Calculated properties

## Ni2CuAl in I4/mmm, -0.5% biaxial strain in the (001) plane
DFT (PBEsol) results
lowest optical phonon frequency at Γ (imaginary shown as negative): 198.5 cm^-1

## Al3Te2Se in C2/m
DFT (PBEsol) results
electronic density of states near the Fermi level (within about 0.4 eV): 0.399 states/eV per atom
Γ-point frequency of the computational cell's topmost phonon branch: 292.0 cm^-1

## Pt3Au5 in R-3m
r2SCAN meta-GGA results
ρph(300 K) in the ab plane: 5.410 uOhm cm
ρc (phonon-limited, 300 K): 3.811 uOhm cm
λep: 0.169
average distance an electron travels between collisions at 300 K: 23.29 nm

## Ti2V3Pd in R-3m, with the lattice vectors of Ti2V3Ni
HSE06 hybrid DFT results
remark: without LO-TO splitting
highest phonon wavenumber at q = 0 (without LO–TO splitting): 422 cm^-1

## ScGeO in P4/nmm
r2SCAN meta-GGA results
Drude plasma energy ħω_p averaged over directions: 5.611 eV
ωp (basal plane): 6.662 eV
c-axis Drude plasma frequency: 2.383 eV
⟨ρλ⟩ (orientational average): 11.17 10⁻¹⁶ Ω m²
product of resistivity and electron mean free path in the ab plane: 8.126 10⁻¹⁶ Ω m²
ρλ figure of merit for c-axis transport: 44.49 10⁻¹⁶ Ω m²

## Cs3Li2I5 in Imm2
PET-OMAD-S (machine-learned potential) results
average volume per atom: 39.8 A^3/atom

## YAgSe2 in C2/m
r2SCAN meta-GGA results
ΔEf: -1.43 eV per atom

## YV2Sn2 in I4/mmm
HSE06 hybrid DFT results
lowest optical phonon frequency at Γ (imaginary shown as negative): 62.08 cm^-1